Computed values

- Sn$_2$SeTe(11$\bar{2}$0) surface (R$\bar{3}$m), 8.7 Å film: SevenNet-0 (machine-learned potential) surface energy σ 0.17 J/m²
- SiO$_2$ (C2), neutral O vacancy defect (VO) (site 3 of 5), 24-atom cell: HSE06@PBE calculated max. energy gap near E$_F$ 6.179 eV, calculated E$_{LUMO}$ − E$_{HOMO}$ 6.179 eV; vs observed: undoped SiO2 (quartz, P3121): band gap = 9.0 eV (approximate)
- NbN(110) surface (I4$_1$md), 5.1 Å film: PW91 IP 3.04 eV
- Pb$_2$SSe(11$\bar{2}$0) surface (R$\bar{3}$m), 4.3 Å film: GGA-PBE IP 4.83 eV
- MgCuAs (P4/nmm), (001) surface, 6.2 Å film: GGA-PBE (remark: doubtful: it includes the strain energy of another functional's geometry) surface energy σ 0.54 J/m²
- BaZn2As2, (101) film, about 12 Å thick (on the ordered crystal's own axes), with P for the outermost As: GGA-PBE IP 4.27 eV
- AlNiCoFe (P4mm): EAM (force field) lowest optical-branch frequency at the BZ center (negative for an imaginary mode) 182.3 cm⁻¹
- GeTiO$_4$ (Cmmm), neutral Ti vacancy defect (VTi), 24-atom cell, from the pure elements: MACE-MPA-0 (machine-learned potential) E$_f$ 14.11 eV